First-principles data

Calculations on the gas-phase dissociative electron attachment e⁻ + Re(OH)3 → Re(OH)2⁻ + OH with B2GP-PLYP-D3(BJ)//ωB97X-D3(BJ) (remark: not checked against measurements) yield a thermochemical reaction threshold ΔE(0 K) of 3.24 eV. Calculations on a native silicon interstitial (Si_{i}) in β-Si3N4 (#176) (total magnetic moment 1 μB for q = -3 and 0 μB for q = -4, metastable configuration at q = -3) with DD-r2SCAN (remark: an unsure charge correction; such values missed their lab check) yield an Eem for electron capture at q = -3 (vertical, if radiative) of 0.24 eV, a vertical photoionisation energy for electron release from charge state -4 of 2.41 eV, a vertical optical emission energy, defect to valence band, charge -4 before capture of 4.55 eV and a Franck-Condon photoionization energy for hole release from charge -3 of 6.72 eV. With harmonic transition-state theory on RPBE//rev-vdW-DF2, we obtain for the surface reaction CHCHO_ads → HCO_ads + CH_ads over Mo(111) a log10 k_fwd (s⁻¹) at 200 °C of 2.9, a log10 k_fwd (s⁻¹) at 300 °C of 4.6, a log10 k_fwd (s⁻¹) at 400 °C of 5.8 and a lg(k_rev/s⁻¹) at 300 °C, site-normalised, unit coverages of 8.1. Calculations on He trapped at a vacancy of Al in Al3Sc (Pm-3m) with r²SCAN (remark: not checked against measurements) yield a log10 of the vacancy concentration per host atom required to trap 50% of the He at 100 °C of -24.4, a log10 of the vacancy concentration per host atom required to trap 50% of the He at 400 °C of -14.0 and a log10 of the vacancy concentration per host atom required to trap 50% of the He at 800 °C of -9.2. Calculations on ABC-type thermal ALD of Ru on Ru(0001) (A = Ru(acac)3, B = O2, C = CH3OH) (doses: 10 Pa for 2 s then 100 Pa for 10 s then 100 Pa for 10 s, with 5 s purges, acac: acetylacetonate) with a mean-field microkinetic model on r2SCAN+rVV10//rev-vdW-DF2 (worse than guessing on published processes) (remark: this model missed its lab check; the model has no sink for the precursor's carbon, so any that stays limits growth; no growth of Ru, with solid RuO2 favoured; that may be false, as this functional puts deposition too far uphill) yield a net growth per cycle of ruthenium at a deposition temperature of 100 °C of 0.00 atoms/nm². Calculations on the gas-phase dissociative ionization e⁻ + SnBrI2 → SnI2⁺ (rearranged) + Br + 2 e⁻ with PBE0-D3(BJ)//ωB97X-D3(BJ) (remark: not checked against measurements) yield a thermochemical reaction threshold ΔE(0 K) of 10.32 eV. Calculations on the reaction SiH2Cl* + H* → SiH2* + HCl(g) (elimination from an adsorbed fragment; the group's Cl leaves with the other site's H) at the two atoms of one dimer (Ge-SiH2Cl and Ge-H) on Si(001)-(2×1):H surface, apart from the reacting sites (A = 2.36 nm² per surface cell) with ωB97M-V//r2SCAN+rVV10 (remark: not checked against measurements; the path's product lies well above the lowest) yield an energy of reaction to the separated products of 2.97 eV, a reaction energy to the adsorbed products, before desorption of 2.72 eV and a product desorption energy of 0.25 eV. Calculations on the transition state in the aqueous cleavage of the Si-H bond of SiH2(SiH3)-H (a cluster model of silicon) by HF (3 further explicit waters, etchant at 1 mol/L, direct path with no adduct; at this point: Si-F forms, Si-H breaks and 4 H transfers) with ωB97M-V/SMD//B3LYP-D4 yield a Si-H Wiberg bond order (bond to the leaving group) of 0.46, an IAO partial charge of the central Si of 0.69 e, a leaving-hydrogen IAO charge of -0.28 e and a WBI(Si–F, forming) of 0.39. Calculations on an O atom (neighbours Ga at 1.86 Å (which has 4 O), Zn at 2.02 Å (4 O), In at 2.19 Å (5 O), In at 2.26 Å (6 O); 2.57 Å from the defect) at an O vacancy (charge 0; the missing O was bonded to 2 In, 1 Ga and 1 Zn; nearest metals In at 2.1 Å, Zn at 2.2 Å, In at 2.3 Å, Ga at 2.4 Å and Zn at 3.3 Å) in InGaZnO4 with an amorphous structure with LAK with a full core hole on r2SCAN geometries (remark: such values missed their lab check; a learned potential made the glass) yield an O K-edge absorption onset shift relative to the same atom without the defect of -0.21 eV and an O K-edge NEXAFS centroid shift referenced to the same atom without the defect of 0.01 eV. With r²SCAN, we obtain for interstitial Cu in wurtzite InN (P63mc) a Bader charge of the Cu atom in charge state +1 of 0.42 e. Calculations on the phosphorus–phosphorus complex (P_{C}–P_{Si}) in 4H-SiC (#186) (4H polytype, charge 0, on the C site with 4 Si at 1.88 to 1.90 Å and the Si site with 4 C at 1.88 to 1.89 Å, atom: P with 3 C at 1.81 to 1.82 Å, 1 P at 2.40 Å and 3 Si at 2.54 to 2.55 Å, part of the defect) with r2SCAN ΔSCF (remark: such values missed their lab check, which had only other elements) yield a ΔEB(P 2p) relative to P_Si (q = +1) of -2.04 eV, an initial-state P 2p binding-energy shift with respect to the P_Si defect with charge +1 of -1.68 eV and a final-state contribution to the P 2p core-level shift relative to P on the Si site in charge state +1 of -0.36 eV. Calculations on an acetylacetonate (acac) adlayer on Ir(211) (1.82 nm² cell, acac: acetylacetonate) with rev-vdW-DF2 (remark: not checked against measurements) yield an average formation energy ΔE_form per adsorbed species at 0.5 adsorbates/nm², with gaseous CH4, H2O and H2 as references of 3.16 eV, an average formation energy ΔE_form per adsorbed species at 1.1 adsorbates/nm², with gaseous CH4, H2O and H2 as references of 3.20 eV, an average formation energy ΔE_form per adsorbed species at 1.6 adsorbates/nm², with gaseous CH4, H2O and H2 as references of 3.34 eV, an average formation energy ΔE_form per adsorbed species at 2.2 adsorbates/nm², with gaseous CH4, H2O and H2 as references of 3.37 eV, an average formation energy ΔE_form per adsorbed species at 2.7 adsorbates/nm², with gaseous CH4, H2O and H2 as references of 3.74 eV and an average formation energy ΔE_form per adsorbed species at 4.4 adsorbates/nm², with gaseous CH4, H2O and H2 as references of 4.53 eV.